DFT results

With GGA-PBEsol, we obtain for SnSi$_3$O$_8$ in P2 a mean electron mass of 0.36 electron masses.
Calculations on Mo$_3$Se$_2$S$_4$ in P1 with GFN1-xTB (tight binding) (remark: doubtful: it relaxed to a cell whose proportions differ from the given one's by over 8%) yield a mean electron mass of 1.01 electron masses.
Calculations on RbKZn2F6 in Fm-3m with GGA-PBEsol yield a mean electron mass of 0.42 electron masses.
Calculations on SnGe2S3Se3 in P31m with PBE+D3(BJ) (remark: doubtful: the gap is so narrow that the bands may be inverted) yield a mean electron mass of 0.30 electron masses.
Calculations on NaInF4 in R-3m with DFT-LDA yield a mean electron mass of 0.54 electron masses.
Calculations on Hf2ZrSSe5 in Cm with PBE+D3(BJ) (remark: doubtful: the gap is so narrow that the bands may be inverted) yield a mean electron mass of 0.43 electron masses.
Calculations on BaSrSnTiO6 in Pmm2 with RPBE yield a mean electron mass of 0.55 electron masses.
With GGA-PBE, we obtain for Sc$_6$InGa$_2$N$_9$ in P-31m a mean electron mass of 0.46 electron masses.